Calculations on hexafluoroacetylacetone (enol) adsorbed on Si(100)-(2×1), with one OH and one H on each dimer, and every OH on the same side of the row (coverage 0.85 per nm², intact) with r²SCAN+rVV10 (remark: at best metastable, as a reacted form is lower in r2SCAN+rVV10) yield an E_def(surface) of 0.05 eV, a deformation energy of the adsorbate of 0.03 eV, an adsorbate-surface interaction energy relative to the deformed fragments of -0.74 eV and a non-local dispersion part of the adsorption energy of -0.32 eV.
Calculations on the vapor-phase elimination of atomic Br from NbBr2 to give NbBr with PBE0-D3(BJ)//ωB97X-D3(BJ) (remark: not checked against measurements) yield a bond dissociation energy D_0 of 4.29 eV.